a bilayer of HfSSe (S-Hf-Se from the bottom) on GaSe midway between AbbA BaC and AbbA CbA stacking (anion positions in capital letters, lowest plane first, strained to remove the lattice mismatch) was studied in HSE06-D3(BJ) on r2SCAN+rVV10 geometries (remark: not checked against measurements; sensitive to the layer spacing, which this method didn't relax), where its stacking energy relative to AbbA BaC equals 13.03 meV per unit cell.
Within HSE06-D3(BJ) on r2SCAN+rVV10 geometries, the SnSSe-on-GaSe heterobilayer in the AbbA CbA stacking, SnSSe planes S-Sn-Se bottom to top (anion positions in capital letters, lowest plane first, strained to remove the lattice mismatch) (remark: not checked against measurements; sensitive to the layer spacing, which this method didn't relax) is found to have a stacking energy relative to AbbA BaC of -9.01 meV per unit cell.
an antiparallel bilayer of MgBr2 on GaSe midway between AbbA BaC and AbbA CbA stacking (anion positions in capital letters, lowest plane first, strained to remove the lattice mismatch) was studied in HSE06-D3(BJ) on r2SCAN+rVV10 geometries (remark: not checked against measurements; sensitive to the layer spacing, which this method didn't relax), where its stacking energy relative to AbbA BaC equals 14.60 meV per unit cell.